DFT results

Pd(001)/Nb2O5(100)
functional: r2SCAN+rVV10 with HSE06 band edges
electron barrier: 0.60 eV

P6/mmm TiB2(10-12)/F-43m AlSb(110) Schottky contact
functional: r2SCAN+rVV10 with HSE06 band edges
remark: this method failed a lab check: a barrier's change between two metals on one substrate
electron barrier: 1.00 eV
hole barrier: 0.55 eV

Pm-3n Mo3Ge(110)/F-43m TiPtGe(110) Schottky contact
functional: r2SCAN+rVV10 with HSE06 band edges
remark: this method failed a lab check: a barrier's change between two metals on one substrate
electron barrier: 1.04 eV
hole barrier: 0.46 eV

Pm-3m TbMg(110)/I-42m Ag2BaGeS4(110) Schottky contact
functional: r2SCAN+rVV10 with HSE06 band edges
remark: this method failed a lab check: a barrier's change between two metals on one substrate; 4f levels left out
electron barrier: 0.36 eV
hole barrier: 1.26 eV

amorphous Al0.7Zr0.3O1.2N0.3 on Ge
functional: r2SCAN with hybrid band edges
remark: a learned potential made the glass; this method failed its lab check
electron barrier: 2.016 eV
hole barrier: 2.547 eV

P-6m2 ZrTe(10-10)/F-43m CdTe(110) Schottky contact
functional: r2SCAN+rVV10 with HSE06 band edges
remark: this method failed a lab check: a barrier's change between two metals on one substrate
electron barrier: 0.48 eV
hole barrier: 0.81 eV

Ir(111)/AlN(10−10)
functional: r2SCAN+rVV10 with HSE06 band edges
electron barrier: 3.47 eV

TiAl2/AlGaSb2(110) stack
functional: r2SCAN with HSE06 band edges
remark: this method failed its lab check
electron barrier: 0.38 eV
hole barrier: 0.46 eV

P63/mmc Ti2AlN(10-10)/F-43m AlSb(110) Schottky contact
functional: r2SCAN+rVV10 with HSE06 band edges
remark: this method failed a lab check: a barrier's change between two metals on one substrate
electron barrier: 1.00 eV
hole barrier: 0.55 eV

Fm-3m NiSi2(111) on I4/mmm BaO2(001)
functional: r2SCAN+rVV10 with HSE06 band edges
remark: this method failed a lab check: a barrier's change between two metals on one substrate
electron barrier: 3.07 eV
hole barrier: 0.79 eV

Na(110)/BaO-terminated BaTiO3(001)
functional: r2SCAN+rVV10 with HSE06 band edges
electron barrier: 0.31 eV

a-ZrO1.45N0.36 on top of SiGe
functional: r2SCAN with hybrid band edges
remark: a learned potential made the glass; this method failed its lab check
electron barrier: 1.095 eV
hole barrier: 2.163 eV

Zn(10-10)/1L-arsenene junction
functional: r2SCAN+rVV10 with HSE06 band edges
remark: this method failed a lab check: a barrier's change between two contacts, against spectra
electron barrier: 0.767 eV
hole barrier: 1.338 eV

Mg2La/Cd2SeTe(001) stack
functional: r2SCAN with HSE06 band edges
remark: this method failed its lab check
electron barrier: -0.14 eV
hole barrier: 1.23 eV

Pd(110)/1L-MoS2 junction
functional: r2SCAN+rVV10 with HSE06 band edges
remark: this method failed a lab check: a barrier's change between two contacts, against spectra
electron barrier: 0.904 eV
hole barrier: 1.174 eV

I41/amd YSi2(101)/I41/a HfGeO4(103) Schottky contact
functional: r2SCAN+rVV10 with HSE06 band edges
remark: this method failed a lab check: a barrier's change between two metals on one substrate
electron barrier: 2.10 eV
hole barrier: 4.15 eV